Simulation summary

RPBE//r2SCAN+rVV10 gives the reaction PH2C(CH3)3(g) → PH2* + C(CH3)3* (dissociative adsorption) at two bonded surface atoms (bare Ge and bare Ge) on Ge(110) surface with all other surface sites capped by H (1.36 nm² supercell) (remark: not checked against measurements) an adsorption energy before reaction (negative if bound) of -0.25 eV and a reaction energy with the separated reactants as the zero of energy, to the product of 0.15 eV.
RPBE//r2SCAN+rVV10 gives the reaction SnH4(g) → SnH3* + H* (dissociative adsorption; SnH3 goes to the Ge atom and H to the Si atom) at neighbouring atoms of two dimers in one row (bare Si and bare Ge) on clean silicon (001) surface with a 2×1 reconstruction (2.36 nm² supercell) (remark: not checked against measurements) an adsorption energy before reaction (negative if bound) of -0.10 eV and a reaction energy with the separated reactants as the zero of energy, to the product of -1.30 eV.
RPBE//r2SCAN+rVV10 predicts that the ligand transfer O* + NbCl5 → O-NbCl4* + Cl*, which hands Cl to a top Hf atom (originally bonded to 5 O) on adsorbate-free amorphous HfO₂ (1.19 nm² supercell) (remark: not checked against measurements; one patch of a glass that a learned potential made) has an adsorption energy before reaction (negative if bound) of -0.98 eV and a reaction energy with the separated reactants as the zero of energy of -1.32 eV.
HSE06-D3(BJ)//r2SCAN+rVV10 predicts that the reaction O-H* + Si(OEt)4 → O-Si(OEt)3* + EtOH (first ligand exchange) on amorphous SiO₂ with 4.1 OH/nm² (1.45 nm² supercell) (remark: not checked against measurements; one patch of a glass that a learned potential made) has an adsorption energy before reaction (negative if bound) of -1.62 eV, an E_rxn (separated products vs. separated reactants) of -1.04 eV, an overall reaction energy at the best site found, separated reactants to separated products of -1.16 eV, a ΔE_rxn from the separated reactants to the adsorbed products, prior to desorption of -1.60 eV and a desorption energy of the gaseous product of 0.56 eV.